When an O atom (bonded to 2 In and 1 Ga; to 2 In, 1 Ga and 1 Zn without the defect; 3.30 Å from the defect) at an O vacancy holding one H (charge -1; as H on metal; the missing O was bonded to 2 In and 1 Ga; nearest metals In at 1.6 Å, In at 2.0 Å, In at 2.9 Å, In at 3.5 Å and Ga at 3.5 Å) in low-density a-InGaZnO$_4$ (ρ = 5.24 g/cm³) is calculated with HSE06 on r2SCAN geometries (remark: such values missed their lab check; a learned potential made the glass; metals trap two of the electrons, and in HSE06 such forms are almost never as stable as charge +1), the ¹⁷O quadrupole coupling constant (C_Q) is 3.02 MHz.